| Formula | Space group | Functional | Result |
|---|---|---|---|
| Ca1 Sn1 Tl2 | P4/mmm, #123 | r2SCAN | bandwidth of hyperbolic dispersion 0.00 eV; chroma in the L*a*b* color space 1; L* colour parameter 91; CIE a* 0.00; b* 1; smallest principal plasma frequency ħω_p 7.11 eV |
| Ba1 Mg1 Na2 P1 | P4/nmm, #129 | r2SCAN+rVV10 | bandwidth of hyperbolic dispersion 0.00 eV; chroma in the L*a*b* color space 36; L* colour parameter 67; CIE a* 11; b* 34; smallest principal plasma frequency ħω_p 1.57 eV |
| LuRe2Si2 | I4/mmm | r2SCAN | bandwidth of hyperbolic dispersion 0.00 eV; chroma in the L*a*b* color space 8; L* colour parameter 74; CIE a* 6; b* 5; smallest principal plasma frequency ħω_p 5.02 eV |
| CsCl-type CaTl | Pm$\bar{3}$m, #221 | r2SCAN | bandwidth of hyperbolic dispersion 0.00 eV; chroma in the L*a*b* color space 19; L* colour parameter 85; CIE a* 5; b* 18; smallest principal plasma frequency ħω_p 6.68 eV |
| Sc1 Sn1 | I4$_{1}$/amd, #141 | r2SCAN | bandwidth of hyperbolic dispersion 0.00 eV; chroma in the L*a*b* color space 2; L* colour parameter 78; CIE a* 0.00; b* -2; smallest principal plasma frequency ħω_p 2.77 eV |
| YCoC | P42/mmc | r2SCAN+rVV10 | bandwidth of hyperbolic dispersion 0.00 eV; chroma in the L*a*b* color space 3; L* colour parameter 75; CIE a* 2; b* 3; smallest principal plasma frequency ħω_p 2.04 eV |
| L12 ScAl$_{3}$ | - | r2SCAN | bandwidth of hyperbolic dispersion 0.00 eV; chroma in the L*a*b* color space 3; L* colour parameter 84; CIE a* -3; b* 1; smallest principal plasma frequency ħω_p 5.91 eV |
| BaSrSi4 | I-4m2 | r2SCAN | bandwidth of hyperbolic dispersion 0.00 eV; chroma in the L*a*b* color space 12; L* colour parameter 70; CIE a* 9; b* 7; smallest principal plasma frequency ħω_p 2.59 eV |
| beta-MgAgSb | P4/nmm | r2SCAN | bandwidth of hyperbolic dispersion 0.00 eV; chroma in the L*a*b* color space 7; L* colour parameter 75; CIE a* 3; b* -6; smallest principal plasma frequency ħω_p 1.92 eV |
| Na3Pt2B | P4/mbm | r2SCAN | bandwidth of hyperbolic dispersion 0.21 eV; chroma in the L*a*b* color space 18; L* colour parameter 65; CIE a* -3; b* 18; smallest principal plasma frequency ħω_p 2.77 eV |
| Ca3MgPt2 | P21/m | r2SCAN+rVV10 | bandwidth of hyperbolic dispersion 0.00 eV; chroma in the L*a*b* color space 19; L* colour parameter 83; CIE a* -6; b* 18; smallest principal plasma frequency ħω_p 2.50 eV |
| Cl6 N1 Zr4 | P$\bar{3}$m1, #164 | r2SCAN+rVV10 | bandwidth of hyperbolic dispersion 0.46 eV; chroma in the L*a*b* color space 11; L* colour parameter 69; CIE a* -8; b* -7; smallest principal plasma frequency ħω_p 0.00 eV |
| Li7 Sn2 | Cmmm, #65 | r2SCAN | bandwidth of hyperbolic dispersion 0.38 eV; chroma in the L*a*b* color space 4; L* colour parameter 77; CIE a* -2; b* 4; smallest principal plasma frequency ħω_p 1.24 eV |
| tsumoite (BiTe) | - | r2SCAN | bandwidth of hyperbolic dispersion 0.00 eV; chroma in the L*a*b* color space 2; L* colour parameter 90; CIE a* -1; b* -1; flat-surface solar absorptance 31 % |
| LiMg2Ga3 | Cmmm | r2SCAN | bandwidth of hyperbolic dispersion 0.00 eV; chroma in the L*a*b* color space 2; L* colour parameter 87; CIE a* 2; b* 0.00; smallest principal plasma frequency ħω_p 8.31 eV |
| Al2 Ca1 Pt2 | I4/mmm, #139 | r2SCAN | bandwidth of hyperbolic dispersion 0.00 eV; chroma in the L*a*b* color space 14; L* colour parameter 88; CIE a* -4; b* 14; smallest principal plasma frequency ħω_p 4.89 eV |
| As1 Cu1 Te1 | P2$_{1}$/m, #11 | r2SCAN | bandwidth of hyperbolic dispersion 1.32 eV; chroma in the L*a*b* color space 5; L* colour parameter 63; CIE a* 0.00; b* -5; smallest principal plasma frequency ħω_p 0.38 eV |
| Hg1 In1 Mg1 | Pmma, #51 | r2SCAN | bandwidth of hyperbolic dispersion 0.00 eV; chroma in the L*a*b* color space 2; L* colour parameter 94; CIE a* 1; b* 2; smallest principal plasma frequency ħω_p 6.29 eV |
| AgAlGe | Ima2 | r2SCAN | bandwidth of hyperbolic dispersion 0.00 eV; chroma in the L*a*b* color space 1; L* colour parameter 89; CIE a* 1; b* 0.00; smallest principal plasma frequency ħω_p 5.73 eV |
| B1 Co1 Nb1 | Pnma, #62 | r2SCAN | bandwidth of hyperbolic dispersion 0.00 eV; chroma in the L*a*b* color space 5; L* colour parameter 79; CIE a* 1; b* 4; smallest principal plasma frequency ħω_p 3.13 eV |
| As1 Mg1 Sb1 Sr1 | P4/nmm, #129 | r2SCAN | bandwidth of hyperbolic dispersion 1.56 eV; chroma in the L*a*b* color space 16; L* colour parameter 53; CIE a* 13; b* -8; smallest principal plasma frequency ħω_p 0.18 eV |
| Mg2Zn3Ga | P63/mmc | r2SCAN | bandwidth of hyperbolic dispersion 0.00 eV; chroma in the L*a*b* color space 2; L* colour parameter 91; CIE a* 1; b* -1; smallest principal plasma frequency ħω_p 5.82 eV |
| C6 P1 Sr2 | P$\bar{6}$m2, #187 | r2SCAN+rVV10 | bandwidth of hyperbolic dispersion 1.15 eV; chroma in the L*a*b* color space 8; L* colour parameter 48; CIE a* 7; b* 1; smallest principal plasma frequency ħω_p 0.97 eV |
| Ca1 Hg1 Li12 | Fm$\bar{3}$c, #226 | r2SCAN | bandwidth of hyperbolic dispersion 0.00 eV; chroma in the L*a*b* color space 2; L* colour parameter 97; CIE a* -1; b* 2; smallest principal plasma frequency ħω_p 4.45 eV |
| Au1 Sb1 Sn1 | P6$_{3}$/mmc, #194 | r2SCAN | bandwidth of hyperbolic dispersion 0.00 eV; chroma in the L*a*b* color space 1; L* colour parameter 92; CIE a* 0.00; b* -1; smallest principal plasma frequency ħω_p 5.44 eV |
| Ba1 Nb7 O9 | P4/mmm, #123 | r2SCAN | bandwidth of hyperbolic dispersion 0.01 eV; chroma in the L*a*b* color space 7; L* colour parameter 73; CIE a* -2; b* 7; smallest principal plasma frequency ħω_p 1.54 eV |
| Nb2 Te1 | P4/nmm, #129 | r2SCAN | bandwidth of hyperbolic dispersion 0.00 eV; chroma in the L*a*b* color space 6; L* colour parameter 76; CIE a* 3; b* 6; smallest principal plasma frequency ħω_p 1.37 eV |
| LuGa3 | Pm-3m | r2SCAN | bandwidth of hyperbolic dispersion 0.00 eV; chroma in the L*a*b* color space 2; L* colour parameter 87; CIE a* -1; b* -2; smallest principal plasma frequency ħω_p 7.45 eV |
| Ca3 Pt1 Sr1 | I4mm, #107 | r2SCAN | bandwidth of hyperbolic dispersion 0.00 eV; chroma in the L*a*b* color space 11; L* colour parameter 84; CIE a* -3; b* 11; smallest principal plasma frequency ħω_p 2.13 eV |
| As1 Br2 Hf1 Zr1 | P3m1, #156 | r2SCAN+rVV10 | bandwidth of hyperbolic dispersion 1.15 eV; chroma in the L*a*b* color space 14; L* colour parameter 66; CIE a* -11; b* 9; smallest principal plasma frequency ħω_p 0.51 eV |
| AgTeSe | P-3m1 | r2SCAN+rVV10 | bandwidth of hyperbolic dispersion 0.00 eV; chroma in the L*a*b* color space 2; L* colour parameter 93; CIE a* -1; b* -2; smallest principal plasma frequency ħω_p 4.70 eV |
| C1 Lu1 Ru3 | Pm$\bar{3}$m, #221 | r2SCAN | bandwidth of hyperbolic dispersion 0.00 eV; chroma in the L*a*b* color space 6; L* colour parameter 75; CIE a* -1; b* -6; smallest principal plasma frequency ħω_p 4.49 eV |